First-principles data

An atomic F adsorbate on the (0001)-oriented surface of Ru (P6₃/mmc, hexagonal) (F coordinated to 2 edge Ru at the A step (close-packed, square microfacet) of the unreconstructed stepped (011̄9) surface, 10.5 Å mean terrace width, A/B steps alternating, 1 F every 8.1 Å along the step) was studied in DFT-PBEsol, where its z − z(unrelaxed step edge) equals 1.33 angstrom, its lateral offset from the unrelaxed step edge toward the lower terrace equals 0.70 angstrom and its shortest F-Ru interatomic distance equals 2.09 angstrom.
Within DFT-PBEsol, an atomic O adsorbate on the (111)-oriented surface of Cu (Fm3̄m, cubic) (O* on the step hcp site, O–Cu bonds: 1 to the step edge and 2 to the terrace, one adsorbate per 7.6 Å step length, non-reconstructed (332) vicinal slab, 11.7 Å terraces, close-packed B-step with a triangular microfacet) is found to have a z − z(unrelaxed step edge) of 1.12 angstrom, a lateral offset from the unrelaxed step edge toward the lower terrace of -1.38 angstrom and a shortest O-Cu interatomic distance of 1.87 angstrom.